Calculated properties

With HSE06, we obtain for PdIn (#221) (ε_[111] = +1.5%, uniaxial) a volume per atom of 17.6 Å³/atom.

Calculations on V$_6$PdSi (#200) with MS-B86bl yield a volume per atom of 13.3 Å³/atom.

With PBEsol+D3, we obtain for LiSb$_3$O$_4$Cl$_2$ (#38) a volume per atom of 16.1 Å³/atom.

Calculations on AcScTeO6 (P312) (+1% uniaxial strain along [0001]) with r2SCAN yield a volume per atom of 14.8 Å³/atom.

Calculations on HfSnS$_2$ (#166) with LDA yield a volume per atom of 22.1 Å³/atom.

With r2SCAN, we obtain for Rb$_2$V$_2$BrCl$_5$ (#38) (remark: not the ground state; doubtful: the run may have ended in a false, metastable or unconverged electronic or spin state) a volume per atom of 25.9 Å³/atom.

Calculations on Hf$_2$SnS$_2$Se$_4$ (#156) (ε_[11$\bar{2}$0] = +2%, uniaxial) with rVV10 yield a volume per atom of 25.4 Å³/atom.

Calculations on Al$_5$PAs$_2$Sb$_2$ (#44) with LDA yield a volume per atom of 24.1 Å³/atom.